DFT results

At the DFT-PBE level, the (11-20) ordered In0.5Ga0.5Sb surface (P3m1) (8.9 Å film) (remark: doubtful: it includes the strain energy of another functional's geometry) shows a surface energy γ of 0.32 J/m2.
According to DFT-r2SCAN, the (11-20) surface of GeSiCSn (R3m) (3.8 Å film) has a surface energy γ of 0.96 J/m2.
According to revPBE, the (100) ordered CdSe0.8Te0.2 surface (I-4m2) (4.5 Å film) (remark: doubtful: it includes the strain energy of another functional's geometry) has a surface energy γ of 0.13 J/m2.
According to DFT (LDA), the (010) surface of YScN2 (C2/m) (6.6 Å film) (remark: doubtful: it includes the strain energy of another functional's geometry) has a surface energy γ of 2.53 J/m2.
At the DFT-PBE level, the (100) HfTiGe2Si2 surface (C2) (6.5 Å film) (remark: doubtful: it includes the strain energy of another functional's geometry) shows a surface energy γ of 1.54 J/m2.
According to DFT (LDA), the (010) ordered AlP0.25As0.75 surface (Cm) (4.0 Å film) (remark: doubtful: it includes the strain energy of another functional's geometry) has a surface energy γ of 0.75 J/m2.
According to SevenNet-l3i5 (machine-learned potential), the (10-11) facet of LuInO3 (lutetium indium oxide) (R-3) (9.2 Å film) has a surface energy γ of 1.64 J/m2.
At the DFT-PBE level, the (0001) trigonal Te surface (P3221) (13.9 Å film) shows a surface energy γ of 0.46 J/m2.
At the MACE-MPA-0 (machine-learned potential) level, the (101) facet of Zr-Au compound Zr2Au (I4/mmm) (15.7 Å film) shows a surface energy γ of 1.73 J/m2.
According to MACE-MPA-0 (machine-learned potential), the (11-20) surface of BaCd2Sb2 (P-3m1) (4.9 Å film) has a surface energy γ of 0.41 J/m2.
At the DFT-PBEsol level, the (11-20) TiNbCN surface (R3m) (9.2 Å film) shows a surface energy γ of 3.08 J/m2.
At the MACE-MPA-0 (machine-learned potential) level, the (110) surface of Hf2CN (P4/mmm) (4.6 Å film) shows a surface energy γ of 1.78 J/m2.
At the DFT-r2SCAN level, the (10-10) facet of Hf2TiC3 (hafnium titanium carbide) (P-3m1) (8.4 Å film) (remark: doubtful: it includes the strain energy of another functional's geometry) shows a surface energy γ of 4.14 J/m2.
At the DFT-r2SCAN level, the (11-20) facet of NbP (niobium phosphide) (P-6m2) (9.9 Å film) shows a surface energy γ of 2.47 J/m2.
According to DFT-PBEsol, the (11-20) facet of GaAl2As3 (gallium aluminum arsenide) (P3m1) (8.0 Å film) has a surface energy γ of 0.76 J/m2.
At the DFT-PBE level, the (11-20) facet of Co-Pd-Ni compound CoPdNi (P3m1) (7.8 Å film) (remark: doubtful: it includes the strain energy of another functional's geometry) shows a surface energy γ of 1.73 J/m2.
At the PET-MAD-S 1.6 (machine-learned potential) level, the (11-20) hexagonal MoP surface (9.7 Å film) shows a surface energy γ of 2.54 J/m2.
According to SevenNet-0 (machine-learned potential), the (110) zinc blende CdSe surface (4.3 Å film) has a surface energy γ of 0.22 J/m2.
At the revPBE+D3(BJ) level, the (010) ordered Mg0.5Zn0.5O surface (Pmc21) (5.7 Å film) (remark: doubtful: it includes the strain energy of another functional's geometry) shows a surface energy γ of 1.45 J/m2.
At the DFT-r2SCAN level, the (0001) C40 VSi2 surface (P6422) (12.6 Å film) (remark: doubtful: it includes the strain energy of another functional's geometry) shows a surface energy γ of 2.09 J/m2.
At the SevenNet-0 (machine-learned potential) level, the (001) surface of LuNi4As2 (P42/mnm) (9.3 Å film) shows a surface energy γ of 1.36 J/m2.
According to DFT-PBE, the (0001) facet of Mg-Al compound MgAl2 (P-3m1) (21.5 Å film) has a surface energy γ of 0.92 J/m2.
According to DFT-r2SCAN, the (11-20) facet of Sr-Cu-Ga compound SrCu2Ga (R-3m) (4.2 Å film) (remark: doubtful: it includes the strain energy of another functional's geometry) has a surface energy γ of 1.00 J/m2.
At the DFT-PBE level, the (001) ordered NiGe0.5Si0.5 surface (P21) (14.1 Å film) shows a surface energy γ of 0.69 J/m2.
According to DFT (LDA), the (11-20) TlInS2-III surface (5.7 Å film) (remark: doubtful: it includes the strain energy of another functional's geometry) has a surface energy γ of 0.62 J/m2.
According to optB88-vdW, the (10-10) Cd3SSe2 surface (P-3m1) (10.2 Å film) (remark: doubtful: it includes the strain energy of another functional's geometry) has a surface energy γ of 0.83 J/m2.
At the DFT-PBE level, the (11-20) ordered Cs0.5Na0.5F surface (R-3m) (5.7 Å film) shows a surface energy γ of 0.19 J/m2.
At the PET-OMAD-S+D3(BJ) (machine-learned potential) level, the (010) ordered Cd0.75Zn0.25Se surface (Cm) (6.3 Å film) shows a surface energy γ of 0.55 J/m2.
When SiO2 (phase not stated) is measured, the mean surface energy is 0.307 J/m² (silica). At the MACE-MPA-0+D3(BJ) (machine-learned potential) level, the (110) facet of orthorhombic tridymite (SiO2) (C2221) (13.2 Å film) shows a surface energy γ of 1.85 J/m2.
At the DFT-r2SCAN level, the (001) NaCl-type SnSe surface (9.0 Å film) shows a surface energy γ of 0.26 J/m2.
According to DFT-PBEsol, the (111) fluorite-type SrCl2 surface (Fm-3m) (8.0 Å film) has a surface energy γ of 0.20 J/m2.
According to Stillinger-Weber (force field), the (110) zinc blende ZnS surface (F-43m) (17.1 Å film) has a surface energy γ of 1.19 J/m2.